Simulation summary

[optB88-vdW] PdAgNb4 (space group Cmmm) (remark: doubtful: it includes the strain energy of another functional's geometry): energy of mixing ΔE_mix (reference states: Nb2Pd and Nb2Ag, both in space group Fmmm) = -2.352 meV/atom